Calculated properties

- cubic perovskite BaO₃Ti, +2% uniaxial strain along [001], other dimensions held: PBE (remark: doubtful) harmonic mean of the directional hole effective masses 1.218 m_e
- C₂Cs₂Pt in P3̄m1, #164, -0.75% biaxial strain in the (10-10) plane: r2SCAN (remark: doubtful) harmonic mean of the directional hole effective masses 0.351 m_e
- GaN₄Y₃ in P4̄3m, #215: PBE harmonic mean of the directional hole effective masses 1.499 m_e
- Al2InGaO6 in R3, -0.8% uniaxial strain along [11-20]: PBEsol (remark: doubtful) harmonic mean of the directional hole effective masses 1.647 m_e
- CrCuO₂ in C2/m, #12, +0.8% uniaxial strain along [001]: PBEsol (remark: doubtful) harmonic mean of the directional hole effective masses 2.603 m_e
- LaO₉Y₅ in Cm, #8, -0.8% biaxial strain in the (001) plane: PBE (remark: doubtful) harmonic mean of the directional hole effective masses 3.401 m_e
- ordered ZrS₁.₅Se₀.₅ in P3m1, #156: LDA (VWN) harmonic mean of the directional hole effective masses 0.286 m_e
- Cu₂KNbSe₄ in Ama2, #40, -1.6% biaxial strain in the (001) plane: r2SCAN (remark: doubtful) harmonic mean of the directional hole effective masses 1.049 m_e
- Br₄Zr in P2/c, #13, +3% biaxial strain in the (001) plane, other dimensions held: rev-vdW-DF2 (remark: doubtful) harmonic mean of the directional hole effective masses 1.694 m_e
- ordered Si₀.₇₅Ge₀.₂₅O₂ in R3̄, #148, +3% biaxial strain in the (0001) plane: r2SCAN harmonic mean of the directional hole effective masses 1.504 m_e
- BaLaNaO₆Te in F4̄3m, #216: PBE (remark: doubtful) harmonic mean of the directional hole effective masses 1.461 m_e
- Ba₂MoO₈RuSr₂ in Amm2, #38, +2% biaxial strain in the (001) plane: PBE (remark: doubtful) harmonic mean of the directional hole effective masses 2.122 m_e
- ordered Sn₀.₇₅Ge₀.₂₅O₂ in Pmmm, #47: LDA harmonic mean of the directional hole effective masses 1.531 m_e
- GeN₄Si₂ in P2₁/m, #11, at 15 GPa: rSCAN harmonic mean of the directional hole effective masses 1.108 m_e
- CdF₂, 2D sheet: RPBE (remark: doubtful) harmonic mean of the directional hole effective masses 4.059 m_e
- Na2CsS3 in Amm2: PBE (remark: doubtful) harmonic mean of the directional hole effective masses 1.466 m_e